{"formula": "Sr4IBr7", "sg": "Cm", "xc": "PET-OMAD-S (machine-learned potential)", "volume [Å³/atom]": 37.6}
{"formula": "BiInH6", "sg": "P4/mmm, no. 123", "case": "P4/mmm ordered phase, 67% dissimilar pairs", "xc": "PBEsol", "density of states within about 0.4 eV of the Fermi level [states/eV per atom]": 0.120, "energy relative to the Fm-3m order [meV/atom]": 4.470}
{"formula": "NaSbSe2", "sg": "R-3m, no. 166", "xc": "r2SCAN", "energy of formation [eV/atom]": -0.73}
{"formula": "magnesium metagermanate (MgGeO3)", "sg": "C2/m, no. 12", "case": "lattice fixed to that of MgSiO3", "xc": "PBE", "mean distance to the nearest neighbour [Å]": 1.785, "mean distance from the Ge site to its 4 nearest neighbours [Å]": 1.765}
{"formula": "VSnS4", "sg": "Cmmm, no. 65", "case": "external pressure of 1.5 GPa", "xc": "PBEsol", "density of states within about 0.2 eV of the Fermi level [states/eV per atom]": 0.388, "spin polarisation near the Fermi level [%]": 64.10, "largest spin moment on one atom [μB]": 1.066}
{"formula": "TiTaNbCo9", "sg": "P4mm", "xc": "MACE-MPA-0 (machine-learned potential)", "elastic constant C44 [GPa]": 140.7, "Poisson's ratio (Hill average)": 0.295, "longitudinal speed of sound in a polycrystal [km/s]": 5.999, "transverse speed of sound in a polycrystal [km/s]": 3.232, "elastic Debye temperature [K]": 469.0}
{"formula": "In5GaSe6", "case": "two-dimensional structure, under an in-plane biaxial strain of -1.5%", "xc": "GLLB-SC", "mean electron mass [m_e]": 0.21}
{"formula": "ordered Sn0.5Ge0.125Si0.375", "sg": "R3m, no. 160", "case": "-1% biaxial strain parallel to (0001)", "xc": "PBE", "density of states within about 0.2 eV of the Fermi level [states/eV per atom]": 0.222}
{"formula": "RbTlSnF6", "sg": "P3m1, no. 156", "xc": "PBE", "volume [Å³/atom]": 18.4}
{"formula": "rock salt barium selenide", "case": "+1.2% axial strain in the [111] direction", "experiment": "unstrained BaSe (NaCl structure, Fm-3m): smallest direct gap = 3.66 eV (2 K, at X)", "xc": "PBE0", "theoretical smallest direct gap [eV]": 3.773}
{"formula": "tantalum trialuminide (TaAl3)", "sg": "Imm2, no. 44", "xc": "BLYP", "density of states within about 0.2 eV of the Fermi level [states/eV per atom]": 0.400, "mean Fermi velocity [10⁵ m/s]": 6.390}
{"formula": "HfTiW2Mo2", "sg": "Imm2, no. 44", "xc": "MS2", "density of states within about 0.2 eV of the Fermi level [states/eV per atom]": 0.485}